Calculated properties

According to DD-RSH-CAM, the lithium interstitial in alpha-PbO2-type magnesium fluoride has a (+/0) donor level above the valence band of 14.10 eV and a (+/0) donor level below the conduction band of 0.25 eV.
According to HSE06, magnesium replacing copper in SnAlCuSe4 (I-4) (remark: further charges may be stable) has a (+/−) transition level above the valence band of 1.48 eV and a (+/−) transition level below the conduction band of 0.10 eV.
According to r2SCAN, sodium replacing zinc neighboring nitrogen replacing oxygen in wurtzite zinc(II) oxide (P6_3mc) (remark: at or just beyond a band edge in HSE06) has a (−/2−) double acceptor level above the valence band of 1.90 eV.
At the r2SCAN+rVV10 with HSE06 band edges level, Sb vacancy in wurtzite InSb (P63mc) shows a (+/−) transition level above the valence band of 0.20 eV and a (+/−) transition level below the conduction band of 0.17 eV.
According to r2SCAN+rVV10 with HSE06 band edges, the hydrogen interstitial in InGeS3 (P-31m) has a (+/−) transition level above the valence band of 1.44 eV and a (+/−) transition level below the conduction band of 0.47 eV.
According to DD-RSH-CAM, O vacancy in SrSn(PO4)2 (C2/c) (site 8f at 0.05 0.28 0.1) (remark: further charges may be stable) has a (2+/0) transition level above the valence band of 4.89 eV and a (2+/0) transition level below the conduction band of 3.50 eV.
According to HSE06, nitrogen replacing oxygen in orthorhombic strontium bismuth niobate (crystallographic site 8b, atomic coordinates (0.08, 0.48, 0.2)) (remark: further charges may be stable) has a (3+/2+) triple donor level above the valence band of 1.29 eV, a (3+/2+) triple donor level below the conduction band of 2.35 eV, a (2+/−) transition level above the valence band of 1.43 eV and a (2+/−) transition level below the conduction band of 2.20 eV.
At the r2SCAN with HSE06 band edges level, bismuth replacing lead in pre-perovskite lead titanium oxide (remark: further charges may be stable) shows a (+/0) donor level above the valence band of 3.34 eV and a (+/0) donor level below the conduction band of 0.18 eV.